Simulation summary

Ag (111) (Fm-3m)/GaP (110) (F-43m) stack, fit 3 by r²SCAN+rVV10 with HSE06 band edges (remark: this method failed a lab check: a barrier's change between two metals on one substrate) -> n-SBH 1.35 eV, p-SBH 0.858 eV [lab value: Ag on GaP: Schottky barrier for electrons = 1.2 eV (300 K, n-type; average where reported values spread)]
ScPd3 (111) (Pm-3m)/AlN (11-20) (P63mc) stack by r²SCAN+rVV10 with HSE06 band edges (remark: this method failed a lab check: a barrier's change between two metals on one substrate) -> n-SBH 3.01 eV, p-SBH 2.63 eV
Ti2C (100) (Fd-3m)/ScNiSb (100) (F-43m) stack by r²SCAN+rVV10 with HSE06 band edges (remark: this method failed a lab check: a barrier's change between two metals on one substrate) -> n-SBH 0.204 eV, p-SBH 0.156 eV
Ti (0001) (P63/mmc)/InGaSb2 (100) (P-4m2) [zincblende (110)] stack by r²SCAN+rVV10 with HSE06 band edges (remark: this method failed a lab check: a barrier's change between two metals on one substrate) -> n-SBH -0.115 eV, p-SBH 0.228 eV
P42/mnm IrO2(100) on I41/amd HfSiO4(101) by r²SCAN+rVV10 with HSE06 band edges (remark: this method failed a lab check: a barrier's change between two metals on one substrate) -> n-SBH 4.28 eV, p-SBH 3.01 eV
I41/amd YSi2(101) on P63mc AlN(10-10) by r²SCAN+rVV10 with HSE06 band edges (remark: this method failed a lab check: a barrier's change between two metals on one substrate) -> n-SBH 2.22 eV, p-SBH 3.43 eV
PdCoO2/AlGaAs2 (001) interface by r²SCAN with HSE06 band edges (remark: this method failed a lab check: a barrier's change between two contacts on one III–V crystal; this method failed a lab check: a barrier's change between two nitrides or other such compounds on Si or Ge) -> n-SBH 1.47 eV, p-SBH 0.270 eV
Sr5Ge3 on Ge(001) by r²SCAN with HSE06 band edges -> n-SBH 0.517 eV, p-SBH 0.135 eV
Ni(001) on SrMoO4(112) (scheelite structure) by r²SCAN+rVV10 with HSE06 band edges -> n-SBH 0.925 eV
monolayer GaSe on Cu(100) by r²SCAN+rVV10 with HSE06 band edges (remark: this method failed a lab check: a barrier's change between two contacts, against spectra) -> n-SBH 0.708 eV, p-SBH 2.28 eV
monolayer MoTe2 on a PdTe2 electrode by r²SCAN+rVV10 with HSE06 band edges (remark: this method failed a lab check: a barrier's change between two contacts, against spectra) -> n-SBH 0.833 eV, p-SBH 0.542 eV
P63/mmc Co(10-11) on P2/c MgWO4(010) by r²SCAN+rVV10 with HSE06 band edges (remark: this method failed a lab check: a barrier's change between two metals on one substrate) -> n-SBH 0.499 eV, p-SBH 4.31 eV
Lu (0001) (P63/mmc)/4H SiC (0001)B stack, fit 2 by r²SCAN+rVV10 with HSE06 band edges (remark: this method failed a lab check: a barrier's change between two metals on one substrate) -> n-SBH 1.42 eV, p-SBH 1.72 eV
P63/mmc V2AlC(0001) on P63/mmc BN(0001) by r²SCAN+rVV10 with HSE06 band edges (remark: this method failed a lab check: a barrier's change between two metals on one substrate) -> n-SBH 1.87 eV, p-SBH 3.64 eV
Al on ZnS(001) by r²SCAN with HSE06 band edges (remark: this method failed a lab check: a barrier's change between two contacts on one III–V crystal; this method failed a lab check: a barrier's change between two nitrides or other such compounds on Si or Ge) -> n-SBH 0.888 eV, p-SBH 2.47 eV [lab value: Al on ZnS: Schottky barrier for electrons = 0.8 eV (300 K, n-type)]
Fm-3m Ca(100) on Fm-3m SrO(100), fit 2 by r²SCAN+rVV10 with HSE06 band edges (remark: this method failed a lab check: a barrier's change between two metals on one substrate) -> n-SBH 0.344 eV, p-SBH 4.43 eV